DFT results

According to B3LYP-D4/C-PCM, the first transition state in the aqueous oxidation of the Ge-Si bond of GeHF2-SiH3 (a cluster model of SiGe) by peracetic acid (3 further explicit waters, etchant at 1 mol/L, multistep oxidation; at this point: Si-O forms and H transfer) has a Ge-Si distance (bond to the leaving group) of 2.409 Å and a magnitude of the imaginary frequency of 107 cm-1.

According to ωB97X-D3(BJ), gaseous SiCl2I2⁻ (doublet, anion of: dichlorodiiodosilane) has a zero-point energy of 0.123 eV, a lowest harmonic wavenumber of 56 cm-1 and a highest harmonic wavenumber of 501 cm-1.

At the HSE06-D3(BJ)//r2SCAN+rVV10 level, the reaction O-[C5H13O2Si]* + Ru(EtCp)(dmpd) → O-Ru(EtCp)* + [C5H13O2Si]dmpd (Ru(EtCp)(dmpd) = (2,4-dimethylpentadienyl)(ethylcyclopentadienyl)ruthenium) at a full inhibitor layer of trimethoxy(propyl)silane (bound by Si(nPr)(OMe)3 + H* → SiC5H13O2* + CH4O; 2.8 per nm²) on a-SiO2 slab with 4.1 surface OH per nm² (1.45 nm² cell) (remark: not checked against measurements; a structure isn't fully relaxed; from a constrained structure, not a true saddle; one patch of a glass that a learned potential made; the slab has a lower form) shows a transition-state energy (relative to the separated reactants) of 5.19 eV and an activation barrier (from the adsorbed state) of 5.86 eV.

At the rev-vdW-DF2//r2SCAN+rVV10 level, the reaction O-H* + O-SiH3* → (O)2SiH2* + H2 (later ligand exchange; following O-H* + SiH3(NiPr2) → O-SiH3* + HNiPr2; the grafted Si is bonded to one O of the surface) on hydroxylated alpha-Al2O3 (0001) surface with 15.3 bridging OH groups per square nanometre (1.37 nm² cell) (remark: not checked against measurements) shows a reaction energy (to the separated products) of -0.30 eV, a reaction energy (to the adsorbed products, before desorption) of -0.37 eV and a desorption energy of the gaseous product of 0.08 eV.

According to HSE06 on r2SCAN+rVV10 geometries, polar orthorhombic (Pca21) ZrO2 with Mn on 3.12% of the cation sites and compensating vacancies on 1.56% of the O sites (stress-free, one quasi-random Zr31MnO63 cell, lowest unconstrained path found for polarization reversal in 32 formula units) has a theoretical band gap (at the transition state) of 4.1 eV.

At the r2SCAN+rVV10 level, tetragonal (P4mm) KNbO3(001) sandwiched between short-circuited Al(001) electrodes (16 cation planes thick, ending in NbO2 below and KO above, fcc Al strained to fit the film, abrupt single-domain model, at the top electrode) (remark: this method missed its lab check; an electrode reconstructed; sensitive to the k-mesh; carriers spilled into the film in r2SCAN+rVV10, so barriers and fields reflect a pinned band edge, not the interface; includes any change in the interface's bonding) shows a change in the electron barrier on polarization switching (pointing away from the electrode minus toward it) of 0.29 eV, a change in the electron barrier on polarization switching (pointing away from the electrode minus toward it, scaled to a thick film) of 0.38 eV and an effective screening length of 0.044 Å.

At the optB88-vdW//rev-vdW-DF2 level, bond cleavage in MoO2(NH2)Cl* yielding MoO2(NH2)* and Cl* on the Mo/N-terminated (001) facet of β-phase Mo2N (remark: the same calculation in rev-vdW-DF2 missed its lab check; the program warned about an electronic state; the top lies below the separated reactants or products) shows an activation barrier from the adsorbed reactant of 0.42 eV.

At the rev-vdW-DF2//r2SCAN+rVV10 level, the reaction 1/2 Cl2(g) → Cl(surface) on Cl-covered W(110) at a coverage of 7.1 Cl atoms/nm², starting from the clean surface (0.85 nm² cell) (remark: r2SCAN+rVV10 missed its lab check) shows a mean reaction energy (from zero up to this coverage) of -2.69 eV and a mean reaction energy (from 4.7 per nm² up to this coverage) of -2.43 eV.

According to r2SCAN+rVV10, an inhibitor layer of butylphosphonic acid (bound by BuPO3H2 + OH* → PC4H10O3* + H2O) on a-HfO2 slab with 6.7 surface OH per nm² (1.19 nm² cell) (remark: this method missed its lab check on layers' densities and losses; one patch of a glass that a learned potential made; sensitive to the site; some protons have moved) has a saturation coverage (until sites run out or further molecules gain over 1.2 eV less than the first) of 3.3 molecules per nm².

According to a collision-limit estimate on r2SCAN-D4//PBE0-D3(BJ), the gas-phase reaction BiMe2(OiPr) → BiMe2 + OiPr (remark: not checked against measurements) has a log10 of an upper bound on the high-pressure rate constant in s⁻¹ (200 °C) of -7.8, a log10 of an upper bound on the high-pressure rate constant in s⁻¹ (300 °C) of -3.1 and a log10 of an upper bound on the high-pressure rate constant in s⁻¹ (400 °C) of 0.2.

According to PBE0-D3(BJ)//ωB97X-D3(BJ), the gas-phase dissociative electron attachment e⁻ + GaMe(SiMe3) → GaMe + SiMe3⁻ (remark: not checked against measurements) has a thermochemical threshold energy at 0 K of 0.57 eV.

At the HSE06 on r2SCAN geometries level, a Zn atom (bonded to 4 O; 3.20 Å from the defect) at an O vacancy (charge +2; the missing O was bonded to 1 In and 3 Zn; nearest metals In at 2.0 Å, Zn at 2.4 Å, Zn at 2.4 Å, Zn at 2.5 Å and Zn at 3.1 Å) in amorphous phase of In-Ga-Zn-O with 1:1:4 cation stoichiometry (remark: such values missed their lab check; a learned potential made the glass) shows a quadrupole coupling C_Q of ⁶⁷Zn of 32.4 MHz.

At the HSE06 on r2SCAN geometries level, an O atom (of a hydroxyl; neighbours Zn at 2.21 Å (which has 4 O), In at 2.26 Å (6 O), In at 2.43 Å (6 O); H at 0.973 Å; 0.97 Å from the defect) at interstitial H (charge +1; as a hydroxyl; nearest metals Zn at 2.6 Å, In at 2.6 Å, In at 2.7 Å, Ga at 3.3 Å and Ga at 3.6 Å) in amorphous InGaZnO4 of low density (4.75 g/cm³) (remark: such values missed their lab check; a learned potential made the glass; includes a lasting rearrangement of the glass) shows a quadrupole coupling C_Q of ¹⁷O of -5.36 MHz and a field-gradient asymmetry η of 0.50.

At the harmonic transition-state theory on RPBE//rev-vdW-DF2 level, the bond scission of adsorbed NHN that gives N2* and H* on rhodium (111) (remark: the saddle is mainly another motion than the bond's breaking) shows a log10 of the forward rate constant in s⁻¹ (200 °C) of 8.9, a log10 of the forward rate constant in s⁻¹ (300 °C) of 9.8, a log10 of the forward rate constant in s⁻¹ (400 °C) of 10.4 and a log10 of the backward rate constant in s⁻¹ (300 °C, per site at unit coverages) of -3.1.

According to LAK on r2SCAN geometries, an In atom (bonded to 6 O at 2.12 to 2.25 Å) in amorphous In-Ga-Zn oxide (In:Ga:Zn = 4:2:3) (defect-free, quenched sample 1) (remark: such values missed their lab check, which had only other elements; a learned potential made the glass) has a quadrupole coupling C_Q of ¹¹⁵In of 157 MHz.

At the DFT-r2SCAN level, interstitial hydrogen near the GeO2/Ge(001) heterointerface (4.2 Å into the Ge from interface 1, bonded to 2 Ge at charge +1, bonded to 1 Ge at charge -1) (remark: one site in one model; a metastable level in HSE06; the same calculation in HSE06 missed its lab check) shows a transition level above valence band of Ge (+1/0) of 0.15 eV.